Simulation summary

an O vacancy in amorphous Ga-Zn oxide (Ga:Zn = 5:1), 174-atom sample no. 8; r²SCAN + transition-state theory (remark: a learned potential made the glass; not checked against measurements); log10 of the defect diffusion coefficient in cm²/s for charge state +2 at 100 °C: -26.7; log10 of the defect diffusion coefficient in cm²/s for charge state +2 at 200 °C: -21.3; log10 of the defect diffusion coefficient in cm²/s for charge state +2 at 300 °C: -17.8; log10 of the defect diffusion coefficient in cm²/s for charge state +2 at 400 °C: -15.4
amorphous SiO$_2$ with 4.1 OH per 100 Å² of surface, reaction [C11H19O2]* + HfCl4 → Cl* + [C11H19O2]HfCl3 at a full inhibitor layer of 2,2,6,6-tetramethyl-3,5-heptanedione (enol) (bound by Hthd + OH* → C11H19O2* + H2O; 1.4 per nm²), surface cell area 1.45 nm², p = 10 Pa; transition-state theory on optB88-vdW//r²SCAN+rVV10 (remark: not checked against measurements; an unconfirmed saddle; one patch of a glass that a learned potential made; the reference layer relaxed to a lower form; the slab has a lower form; with estimated vibrations); log10 k$_{fwd}$ (k$_{fwd}$ in s⁻¹, adsorbed reactant) at 250 °C: -9.4
H_i point defect near the interface of a-HfO$_2$ on a-InGaZn$_4$O$_7$, d = 2.7 Å from interface 1 into a-HfO$_2$, bonding: 1 O (q = +1), 1 Ga + 1 Zn (q = -1); HISS (remark: one site in one model; one charge is only metastable; its depth differs with its charge; the same calculation in HSE06 missed its lab check); E$_t$ − E$_v$ (+1/-1), a-InGaZn$_4$O$_7$: 4.13 eV
single antimony adatom on suspended monolayer HfS$_2$ (1T polytype) without defects; HSE06+rVV10 on r²SCAN+rVV10 geometries (remark: not checked against measurements; may not be converged); out-of-plane migration barrier through the layer from the landing site: 3.73 eV
gas-phase reaction HF + Si(OCH3)(OSiH3)3 → Si(OH)(OSiH3)3 + CH3F, second reactant: a molecular model of a methoxy group; surface modeled: silica; r²SCAN-D4//ωB97X-D3(BJ) (remark: not checked against measurements); molar reaction enthalpy Δ$_r$H at T = 298 K: -3.8 kJ/mol
the reaction cyclo[C(CH2CH3)CH2CH2CH2CH2]* → cyclo[C(CH2CH3)CH2CH2CH2CH]* + H* on Al/Co-terminated CoAl(110); harmonic transition-state theory on rev-vdW-DF2 (remark: this method missed its lab check on barriers; no saddle, as the path falls straight to the products); log10 k$_f$(200 °C) in s⁻¹: 13.0; log10 k$_f$(300 °C) in s⁻¹: 13.1; log10 k$_f$(400 °C) in s⁻¹: 13.1; base-10 logarithm of the per-site reverse rate constant in s⁻¹ at 300 °C and unit coverages: 3.5
clean wurtzite ZnO(10$\bar{1}$0), surface O atom (bonded to 2 Zn, and to Hf of the adsorbate; 0.3 Å above the adsorbate-free surface's top heavy atom) beside the adsorbed product of the step Hf(NMe2)4 → Hf(NMe2)3* + NMe2*, 0.75 nm⁻² coverage; r²SCAN on r²SCAN+rVV10 geometries (remark: the product may have lower forms); ground-state Bader charge of O: -1.29 e; final-state partial charge on O from Bader analysis, including the charge of the core hole: -0.81 e
Si(110):H (one H per top Si atom) after 9.6 nm⁻² of the H is displaced by Cl, 1.25 nm² surface cell; r²SCAN+rVV10; mean net atomic charge (Bader) of added Cl with 1 Si neighbors: -0.75 e; mean Cl-Si bond length for added chlorine bonded to 1 Si: 2.047 angstrom
clean Ru(0001), reaction RuCpEt(CO)2 → Ru(C5H5)Et(CO)* + CO* (RuCpEt(CO)2 = dicarbonyl(cyclopentadienyl)(ethyl)ruthenium) at a full inhibitor layer of acetylacetone (enol) (bound by Hacac → C5H7O2* + ½ H2; 2.5 per nm²), less one molecule per cell,, surface cell area 1.57 nm², p = 10 Pa; transition-state theory on r²SCAN+rVV10 (remark: not checked against measurements; from a constrained structure, not a true saddle; the top may be a constrained point on the way into the layer; with estimated vibrations); log10 of the first-order pre-exponential factor for reaction of the adsorbed species in s⁻¹ at 250 °C: 11.4; log10 k$_{fwd}$ (k$_{fwd}$ in s⁻¹, adsorbed reactant) at 250 °C: 7.8
bare monoclinic WO3(001), ordered monolayer of the phosphonic acid C11H25O3P (R-PO(OH)2 → RPO3H* + H*, R = undecyl, H* on a surface anion), 3.69 molecules per nm², 2 per cell; BEEF-vdW on rev-vdW-DF2 geometries (remark: not checked against measurements; protons moved, so the layer isn't quite the equation's product); average reaction energy per adsorbate (uncoated surface and gas as reference, negative = favourable): -1.95 eV
amorphous InGaZnO4, Ga atom (with a share of the trapped electrons; neighbours O at 1.89, 1.92, 1.95 and 1.96 Å; nearest metal In at 2.62 Å; 1.95 Å from the defect) at an O vacancy (charge 0; the missing O was bonded to 2 In and 2 Ga; nearest metals In at 1.6 Å, Ga at 2.0 Å, Ga at 2.4 Å, In at 2.6 Å and Zn at 2.9 Å); HSE06 ΔSCF on r²SCAN geometries (remark: not checked against measurements; a learned potential made the glass); ΔBE(Ga 2p) relative to the Ga mean in the defect-free film: -0.22 eV
NiF2(110), reaction Ni* + 2 F* + 2 Sn(acac)2(g) → Ni vacancy + Ni(acac)2(g) + 2 SnF(acac)(g) at a top Ni atom (originally bonded to 5 F), 1.20 nm² cell; r²SCAN+rVV10 (remark: this method missed its lab check on which materials etch; another spin state is close in energy); overall reaction energy per removed atom: 3.32 eV
isolated neutral V–Ni atom pair, state: lowest found, energy reference: free atoms; scalar-relativistic PBE0 (remark: not checked against measurements); E$_{int}$ at R = 1.1 Å: 35.40 eV; E$_{int}$ at R = 1.2 Å: 20.10 eV; E$_{int}$ at R = 1.3 Å: 11.19 eV; E$_{int}$ at R = 1.4 Å: 6.101 eV; E$_{int}$ at R = 1.5 Å: 3.069 eV; E$_{int}$ at R = 1.6 Å: 1.243 eV
gas-phase AsHCl$_2$ fragmenting into AsCl$_2$ and atomic hydrogen; PBE0-D3(BJ)//ωB97X-D3(BJ) (remark: not checked against measurements); energy required to break the bond at T = 0 K: 2.65 eV
the aqueous reaction HF + [Si(OH)3(SiH2BH3)]⁻ → SiF(OH)3 + [SiH3(BH3)]⁻, undissociated molecules at 1 mol/L in pure water, no explicit solvent; PBE0-D3(BJ)/SMD//B3LYP-D4 (remark: ωB97M-V favors borates' fluorination far too much, to judge by measurements; the continuum hydrates HF too weakly; continuum solvation is poor at so high a charge); Δ$_r$G(25 °C): -139.9 kJ/mol
ruthenium cluster containing 4 atoms, supported on molybdenum(110), not reacted with the substrate; RPBE (remark: the same calculation in r2SCAN+rVV10 missed its lab check); energy of the heaped or upright form less the flat-lying form: 2.58 eV
isolated neutral Rh–Pb atom pair, lowest state identified, spin-unrestricted SCF; scalar-relativistic r²SCAN (remark: spin-contaminated, so the true ground state's may differ); 2M_S at R = 0.5 Å: 1
monoclinic HfO$_2$ (P2$_1$/c, monoclinic), Al$_{Hf}$, charge 0, spin 1/2, about C1 symmetry, nucleus: O with 1 Al at 1.93 Å and 2 Hf at 2.02 to 2.04 Å, 2.66 Å from the atom with the most spin; DD-PBE0 on HSE06 geometries (remark: a lower, rearranged state exists); isotropic ¹⁷O HFCC: -2.28 MHz; oxygen-17 anisotropic hyperfine constant b, defined by A∥ = a + 2b: -4.32 MHz; ¹⁷O C$_Q$: -0.62 MHz; spin-up minus spin-down electron count in the atom's Voronoi cell: 0.022 electrons
O vacancy near the interface of SiO$_2$ deposited on the polar faces of GaN, 0.7 Å into the amorphous SiO2 from interface 1, the Ga face, (0001), of GaN against SiO2, total charge +2, reaction: H in the O vacancy + H on a nearby anion → the vacancy + H2; HISS (remark: one path at one site in one model; not checked against measurements); E$_a$,rev: 1.08 eV
monoclinic ZrO$_2$, La$_{Zr}$, charge 0, spin 1/2, about C1 symmetry, nucleus: Zr with 7 O at 2.03 to 2.47 Å, 2.05 Å from the atom with the most spin; r²SCAN on HSE06 geometries (remark: a lower, rearranged state exists); C$_Q$(⁹¹Zr): 28.6 MHz; spin-up minus spin-down electron count in the atom's Voronoi cell: -0.014 electrons
gaseous NbF3Cl2, name: dichlorotrifluoroniobium; ωB97X-D3(BJ); zero-point vibrational energy: 0.263 eV; lowest harmonic vibrational frequency: 75 cm⁻¹; maximum harmonic wavenumber ν̃_max: 735 cm⁻¹
non-crystalline In-Zn oxide of metal composition In:Zn = 1:1, In atom (bonded to 6 O; 3.49 Å from the defect) at interstitial H (charge -1; as a hydroxyl; nearest metals In at 2.6 Å, Zn at 2.6 Å, In at 2.6 Å, Zn at 2.7 Å and In at 2.9 Å); LAK on r²SCAN geometries (remark: such values missed their lab check, which had only other elements; a learned potential made the glass; it may ionize in a larger cell; metals trap two of the electrons, and in HSE06 such forms are almost never as stable as charge +1); ¹¹⁵In NMR quadrupolar coupling parameter C_Q: 201 MHz
(Li, Hf)-codoped w-AlN with Li on 12.5% and Hf on 25% of cation sites, fully relaxed Al$_{30}$Hf$_{12}$Li$_6$N$_{48}$ supercell, one special quasi-random structure; r²SCAN+rVV10; average Born dynamical charge of Al transverse to the c axis: 2.65 e; mean Z*$_∥$(Al), parallel to c: 2.87 e; average Born dynamical charge of Li transverse to the c axis: 0.91 e; mean Z*$_∥$(Li), parallel to c: 1.04 e; average Born dynamical charge of Hf transverse to the c axis: 3.56 e; mean Z*$_∥$(Hf), parallel to c: 4.18 e
Si3 Ti5 (P6$_3$/mcm, hexagonal), migration of a lattice Ti atom into a neighboring V_Ti site, Ti(6g) → equivalent site, jump length 3.22 Å, fractional displacement (-0.25, 0.25, 0); RPBE (remark: not checked against measurements; not relaxed in its magnetic state); migration energy E$_m$: 2.00 eV